Calculated properties

Pt5ScSi (#123), (111)-oriented surface by r2SCAN meta-GGA -> work function 4.93 eV
TaAg3Te4 (#121) by r2SCAN meta-GGA -> heat of formation -0.15 eV atom⁻¹
BaHf2N3 (Cmcm) by r2SCAN meta-GGA -> density 9.06 g/cm³, formation energy ΔEcp relative to the most competing phases 130 meV atom⁻¹, E_coh per atom 6.41 eV atom⁻¹, electronic DOS g(EF) 0.29 per eV per atom
In2BaTe4 (#66), elements: metals by r2SCAN+rVV10 -> minimum anti-site pair energy 3.28 eV